{"formula": "In3Pt2Sc", "sg": "R3m", "xc": "PBE", "formation energy [eV per atom]": -0.66}